{"compound": "chlorinated rutile TiO2(110), with 2.6 terminal Cl and 2.6 bridging Cl per nm²", "system": "O atom (bonded to Ru; one of 2 alike) of intact adsorbed RuO4, coverage 0.87 per nm²", "method": "r2SCAN ΔSCF on r2SCAN+rVV10 geometries", "remark": "not checked against measurements", "initial-state component of the O 1s binding energy shift with respect to O bound to Ru in gaseous RuO4 [eV]": 1.33}
{"compound": "bixbyite (Ia-3) In2O3 with a hydroxylated (111) face carrying bridging OH at an areal density of 3.4 nm⁻²", "system": "surface O atom (bonded to In, and to W of the adsorbate; 0.6 Å above the adsorbate-free surface's top heavy atom) beside the adsorbed product of the step O-H* + WF6 → O-WF5* + HF, coverage 0.56 per nm²", "method": "r2SCAN ΔSCF on r2SCAN+rVV10 geometries", "remark": "its lab check passed, but had no case like this; the product may have lower forms", "O 1s CLS in the initial-state approximation, relative to the substrate peak [eV]": 1.92}
{"compound": "a-Al2O3 on a-InGaZn4O7", "system": "O atom (bonded to 1 H at 0.97 Å, 2 Al at 1.90 to 1.92 Å and 1 Zn at 2.22 Å; bonded to the added H; 0.4 Å into the amorphous Al2O3 from the interface) at N on O's site with added H (charge +5; spin moment 1 μB; 1.1 Å into the amorphous InGaZn4O7 from the interface) in a stack", "method": "PBEsol ΔSCF on HSE06 geometries", "remark": "atoms' shifts narrowly missed their lab check; one small model of the interface; includes a wider rearrangement of the stack; atoms move off their sites", "initial-state term of the O 1s XPS chemical shift, measured from the mean peak position within the amorphous Al2O3 layer of the model without the defect [eV]": 2.34, "core-hole relaxation contribution to the O 1s chemical shift vs. the defect-free a-Al2O3 interior average [eV]": 0.05}
{"compound": "La2O3(0001) (hexagonal phase, clean surface)", "system": "surface O atom (bonded to 3 La, and to Ru of the adsorbate; 0.1 Å above the adsorbate-free surface's top heavy atom) beside intact adsorbed RuO4, coverage 0.83 per nm²", "method": "r2SCAN ΔSCF on r2SCAN+rVV10 geometries", "remark": "its lab check passed, but had no case like this; the substrate's O line converged slowly", "O 1s CLS in the initial-state approximation, relative to the substrate peak [eV]": 0.57}
{"compound": "amorphous SiO2 on amorphous InGaZnO4 (model 2)", "system": "O atom (bonded to 1 H at 0.97 Å, 1 Ga at 1.99 Å, 1 Zn at 2.17 Å and 1 In at 2.20 Å; bonded to the added H; 3.2 Å into the amorphous InGaZnO4 from the interface) at Cu on Ga's site with added H (charge 0; spin moment 1 μB; 3.6 Å into the amorphous InGaZnO4 from the interface) in a stack", "method": "PBEsol ΔSCF on HSE06 geometries", "remark": "atoms' shifts narrowly missed their lab check; one small model of the interface; a lower structure may be missing", "initial-state contribution to the O 1s core-level shift relative to the same atom without the defect [eV]": 1.43, "final-state component of the O 1s CLS vs. the same atom in the defect-free cell [eV]": 0.52}
{"compound": "amorphous Al2O3 on amorphous InGaZnO4", "system": "O atom (bonded to 1 H at 0.98 Å, 1 Zn at 1.96 Å and 1 Ga at 1.99 Å; bonded to the added H; 1.7 Å into the amorphous InGaZnO4 from the interface) at Cu on Ga's site with added H (charge 0; spin moment 1 μB; 1.5 Å into the amorphous InGaZnO4 from the interface) in a stack", "method": "PBEsol ΔSCF on HSE06 geometries", "remark": "atoms' shifts narrowly missed their lab check; one small model of the interface; includes a wider rearrangement of the stack", "initial-state contribution to the O 1s core-level shift relative to the same atom without the defect [eV]": 1.39, "final-state component of the O 1s CLS vs. the same atom in the defect-free cell [eV]": 0.57}
{"compound": "HfO2(001) (monoclinic, aminated, 3.8 bridging NH2 + 3.8 bridging OH per nm²)", "system": "surface O atom (bonded to Hf, and to Mo of the adsorbate; 0.7 Å above the adsorbate-free surface's top heavy atom) beside reacted MoF6 (split into F5Mo (on O) and F (on Hf)), coverage 0.95 per nm²", "method": "r2SCAN ΔSCF on r2SCAN+rVV10 geometries", "remark": "its lab check passed, but had no case like this; the surface is metastable, as it has a lower form; other products may be lower", "O 1s CLS in the initial-state approximation, relative to the substrate peak [eV]": 1.19}
{"compound": "clean GaN(10-10) surface", "system": "O atom (bonded to O, and to Ga of the surface) of intact adsorbed O3, coverage 1.01 per nm²", "method": "r2SCAN ΔSCF on r2SCAN+rVV10 geometries", "remark": "not checked against measurements; at best metastable, as a reacted form is lower", "initial-state term of ΔEB(O 1s) relative to O bonded to O in gaseous O3 [eV]": -2.45}
{"compound": "Al2O3 on (0001) 4H-SiC", "system": "O atom (bonded to 3 Al at 1.80 to 1.95 Å; 4.8 Å from the defect's centre; 4.0 Å into the amorphous Al2O3 from the interface at the C face (000-1) of 4H-SiC) at an O vacancy (charge -1; spin moment 1 μB; 1.8 Å into the amorphous Al2O3 from the interface at the C face (000-1) of 4H-SiC) in a stack", "method": "PBEsol ΔSCF on HSE06 geometries", "remark": "atoms' shifts narrowly missed their lab check; one small model of the interface", "initial-state contribution to the O 1s core-level shift relative to the same atom without the defect [eV]": -0.19, "final-state component of the O 1s CLS vs. the same atom in the defect-free cell [eV]": 0.02}
{"compound": "a-Al2O3 on a-In3GaZn2O8", "system": "O atom (bonded to 1 W at 1.78 Å and 1 Zn at 2.15 Å with an angle of 102°; bonded to the added W; 6.3 Å into the amorphous In3GaZn2O8 from the other interface) at W on In's site with added H (charge +3; spin moment 1 μB; 7.0 Å into the amorphous In3GaZn2O8 from the interface) in a stack", "method": "PBEsol ΔSCF on HSE06 geometries", "remark": "atoms' shifts narrowly missed their lab check; one small model of the interface; includes a wider rearrangement of the stack", "initial-state contribution to the O 1s core-level shift relative to the same atom without the defect [eV]": 2.16, "final-state component of the O 1s CLS vs. the same atom in the defect-free cell [eV]": -0.45}
{"compound": "bare (110)-oriented tungsten surface", "system": "O atom (in CO; bonded to C) of reacted tricarbonyl(2,3-dimethylbutadiene)ruthenium (split into C8H10O2Ru (on W) and CO (on W)), coverage 0.88 per nm²", "method": "r2SCAN ΔSCF on r2SCAN+rVV10 geometries", "remark": "not checked against measurements; other products may be lower", "initial-state part of the O 1s shift (relative to O bonded to C in gaseous Ru(dmbd)(CO)3, after adding the adsorbate-free surface's work function) [eV]": -0.12}
{"compound": "hydroxylated (0001) surface of α-Al2O3 with a bridging OH density of 15.3 nm⁻²", "system": "O atom (in a molecule with no bond to the surface; bonded to H and O; accepting an H bond from O, donating an H bond to O) of intact adsorbed H2O2, coverage 0.73 per nm²", "method": "r2SCAN ΔSCF on r2SCAN+rVV10 geometries", "O 1s CLS in the initial-state approximation, relative to the substrate peak [eV]": 2.96}
{"compound": "hydroxylated monoclinic ZrO2(-111), with 4.5 bridging OH per nm²", "system": "O atom (bonded to O and 3 Zr of the surface) of adsorbed atomic O, coverage 0.75 per nm²", "method": "r2SCAN ΔSCF on r2SCAN+rVV10 geometries", "remark": "its lab check passed, but had no case like this; a bond of the surface opens", "O 1s CLS in the initial-state approximation, relative to the substrate peak [eV]": 1.93}
{"compound": "a-ZrO2 on a-Al2O3", "system": "O atom (bonded to 3 Al at 1.73 to 1.82 Å; 4.3 Å from the defect's centre; 3.0 Å into the amorphous Al2O3 from the interface) at an O vacancy (charge +1; spin moment 1 μB; 0.5 Å into the amorphous Al2O3 from the interface) in a stack", "method": "PBEsol ΔSCF on HSE06 geometries", "remark": "atoms' shifts narrowly missed their lab check; one small model of the interface; includes this model's interface dipole", "initial-state term of the O 1s XPS chemical shift, measured from the mean peak position within the amorphous ZrO2 layer of the model without the defect [eV]": -0.80, "core-hole relaxation contribution to the O 1s chemical shift vs. the defect-free a-ZrO2 interior average [eV]": 1.37}
{"compound": "α-quartz SiO2(10-10) (vicinal silanol density 7.6 nm⁻²)", "system": "surface O atom (bonded to H, and to O of the adsorbate; accepting an H bond from O, donating an H bond to O; 0.5 Å above the adsorbate-free surface's top heavy atom) beside reacted atomic O (turned into HO2 (with OH from the slab, on Si)), coverage 0.76 per nm²", "method": "r2SCAN ΔSCF on r2SCAN+rVV10 geometries", "remark": "its lab check passed, but had no case like this; other products may be lower", "O 1s CLS in the initial-state approximation, relative to the substrate peak [eV]": 1.59}
{"compound": "hydroxylated β-Ga2O3(010), with 5.8 terminal OH and 5.8 bridging OH per nm²", "system": "O atom (in C4H10GaO3; bonded to H and O; donating an H bond to O) of the adsorbed product of the step O-GaEt2* + O3 → O-GaEt(CH2CH2-OOOH)* (earlier: GaEt3 binds at O-H and loses Et as C2H6), coverage 0.73 per nm²", "method": "r2SCAN ΔSCF on r2SCAN+rVV10 geometries", "remark": "not checked against measurements; the product may have lower forms", "initial-state term of ΔEB(O 1s) relative to O bonded to O in gaseous O3 [eV]": -1.59}